First-principles data

* TiRuO3 (R3c): PBE+D2 hole effective mass m_h* harmonically averaged over directions 0.969 m₀
* InPS4 (I-4), P = 4 GPa: PBEsol+D3(BJ) hole effective mass m_h* harmonically averaged over directions 0.748 m₀
* HfO6SiSn (P2): PBE (remark: doubtful) hole effective mass m_h* harmonically averaged over directions 2.946 m₀
* AlBS4Zn (I-4): LDA hole effective mass m_h* harmonically averaged over directions 1.028 m₀
* AgLiNbO6Ta (R3): r2SCAN (remark: doubtful) hole effective mass m_h* harmonically averaged over directions 1.877 m₀
* 4H-germanium carbide (P6_3mc), (0001) plane strained biaxially by -2%: SCAN hole effective mass m_h* harmonically averaged over directions 0.437 m₀, strain energy 17.37 meV/atom, average in-plane stress (tensile positive) -11.34 GPa
* Mg4O7Zn3 (R-3m): PBEsol hole effective mass m_h* harmonically averaged over directions 1.111 m₀
* HfPtSi (F-43m): PBE hole effective mass m_h* harmonically averaged over directions 0.419 m₀, G_Hill 64.72 GPa, E_VRH 171.3 GPa, single-crystal elastic constant C11 224.2 GPa, single-crystal elastic constant C12 130.0 GPa
* BaSrHfZrO6 (P2/m): PBE hole effective mass m_h* harmonically averaged over directions 1.280 m₀
* platinum diselenide, 2D form, +2.4% in-plane uniaxial strain perpendicular to the shortest lattice vector, other dimensions fixed: PW91 hole effective mass m_h* harmonically averaged over directions 0.681 m₀
* ordered W0.25Mo0.75Te2 (Pmm2), (010) plane strained biaxially by -0.8%: LDA (remark: doubtful) hole effective mass m_h* harmonically averaged over directions 0.666 m₀
* tungsten(VI) oxide (Cmcm), [001]–[100] shear strain: +4.5%: PBE (remark: doubtful) hole effective mass m_h* harmonically averaged over directions 1.644 m₀
* K2LiFeF6 (P-3m1): r2SCAN (remark: doubtful) hole effective mass m_h* harmonically averaged over directions 7.274 m₀
* ordered HfS0.25Se1.75 (Cm), (100) biaxial strain, ε_∥ = +2.4%, ε_⊥ = 0: PBE+D3(BJ) hole effective mass m_h* harmonically averaged over directions 0.472 m₀, strain energy 10.71 meV/atom, average in-plane stress (tensile positive) 3.202 GPa
* Ge2STe (Cm), -1% biaxial strain in the (001) plane: r2SCAN hole effective mass m_h* harmonically averaged over directions 0.344 m₀, strain energy 0.965 meV/atom, average in-plane stress (tensile positive) -0.572 GPa
* Ca4P2O (I4/mmm), +2.25% biaxial strain in the (110) plane: GLLB-SC hole effective mass m_h* harmonically averaged over directions 0.529 m₀